Calculated properties

Calculations on monoclinic Ta5Mo (C2/m, monoclinic) with r2SCAN yield an elastic modulus c44 of 58.1 GPa, an elastic modulus c55 of 68.6 GPa, an elastic modulus c66 of 65.4 GPa, an elastic modulus c15 of 1.3 GPa, an elastic modulus c25 of 2.3 GPa and an elastic modulus c35 of -4.4 GPa.

With r2SCAN, we obtain for orthorhombic TaNbCu2Al2 (Amm2, orthorhombic) an elastic modulus c11 of 317 GPa, an elastic modulus c12 of 103 GPa, an elastic modulus c13 of 112 GPa, an elastic modulus c22 of 319 GPa, an elastic modulus c23 of 97.8 GPa and an elastic modulus c33 of 329 GPa.

With r2SCAN+rVV10, we obtain for ZnAs2O4 (P21/c) an elastic modulus c46 of -0.7 GPa.

With r2SCAN, we obtain for orthorhombic Cs2LiAsO4 (Cmc21, orthorhombic) an elastic modulus c44 of 6.9 GPa, an elastic modulus c55 of 9.7 GPa and an elastic modulus c66 of 11.8 GPa.

With r2SCAN+U+rVV10, we obtain for monoclinic RbMoCl6 (Cm, monoclinic) an elastic modulus c44 of 8.9 GPa, an elastic modulus c55 of 3.2 GPa, an elastic modulus c66 of 8.5 GPa, an elastic modulus c15 of -2.0 GPa, an elastic modulus c25 of 1.3 GPa and an elastic modulus c35 of 0.2 GPa.

With r2SCAN+rVV10, we obtain for triclinic C6H2N2S2 (P-1, triclinic) an elastic modulus c11 of 22.0 GPa, an elastic modulus c12 of 12.3 GPa, an elastic modulus c13 of 13.7 GPa, an elastic modulus c22 of 35.6 GPa, an elastic modulus c23 of 6.8 GPa and an elastic modulus c33 of 19.1 GPa.

With r2SCAN, we obtain for Co4Si (I4/m) an elastic modulus c16 of -67.7 GPa.

Calculations on orthorhombic TiRuP (Pnma, orthorhombic) with r2SCAN yield an elastic modulus c44 of 116 GPa, an elastic modulus c55 of 125 GPa and an elastic modulus c66 of 108 GPa.

With r2SCAN+rVV10, we obtain for triclinic Nb2Se9 (P-1, triclinic) an elastic modulus c24 of 7.9 GPa, an elastic modulus c25 of 5.2 GPa, an elastic modulus c26 of 6.8 GPa, an elastic modulus c34 of 10.4 GPa, an elastic modulus c35 of 9.7 GPa and an elastic modulus c36 of 6.0 GPa.

With r2SCAN+rVV10, we obtain for triclinic C14H9Cl2N (P-1, triclinic) an elastic modulus c44 of 6.1 GPa, an elastic modulus c55 of 6.8 GPa, an elastic modulus c66 of 4.9 GPa, an elastic modulus c14 of 1.5 GPa, an elastic modulus c15 of -0.7 GPa and an elastic modulus c16 of -3.9 GPa.

Calculations on orthorhombic CaCu2Al5 (Immm, orthorhombic) with r2SCAN yield an elastic modulus c11 of 163 GPa, an elastic modulus c12 of 52.9 GPa, an elastic modulus c13 of 33.6 GPa, an elastic modulus c22 of 178 GPa, an elastic modulus c23 of 52.7 GPa and an elastic modulus c33 of 163 GPa.

With r2SCAN, we obtain for monoclinic La7Ir4Pd (Cm, monoclinic) an elastic modulus c44 of 5.9 GPa, an elastic modulus c55 of 19.1 GPa, an elastic modulus c66 of 24.3 GPa, an elastic modulus c15 of -5.3 GPa, an elastic modulus c25 of -1.4 GPa and an elastic modulus c35 of 3.0 GPa.

Calculations on rhombohedral Cr3TaS8 (R-3m, rhombohedral) with r2SCAN yield an elastic modulus c11 of 84.2 GPa, an elastic modulus c12 of 39.5 GPa, an elastic modulus c13 of 28.5 GPa, an elastic modulus c33 of 99.8 GPa, an elastic modulus c44 of 25.6 GPa and an elastic modulus c14 of 2.5 GPa.

Calculations on orthorhombic Ba2Pd5Ag5 (Pmmm, orthorhombic) with r2SCAN yield an elastic modulus c11 of 179 GPa, an elastic modulus c12 of 65.0 GPa, an elastic modulus c13 of 58.2 GPa, an elastic modulus c22 of 128 GPa, an elastic modulus c23 of 59.2 GPa and an elastic modulus c33 of 131 GPa.

Calculations on monoclinic SrNi(PO4)2 (C2/m, monoclinic) with r2SCAN+U yield an elastic modulus c44 of 52.9 GPa, an elastic modulus c55 of 50.8 GPa, an elastic modulus c66 of 62.1 GPa, an elastic modulus c15 of -19.2 GPa, an elastic modulus c25 of -17.8 GPa and an elastic modulus c35 of -17.0 GPa.

With r2SCAN, we obtain for BiTaO4 (Cm) an elastic modulus c11 of 123 GPa, an elastic modulus c12 of 85.5 GPa, an elastic modulus c13 of 62.2 GPa, an elastic modulus c22 of 244 GPa, an elastic modulus c23 of 42.2 GPa and an elastic modulus c33 of 189 GPa.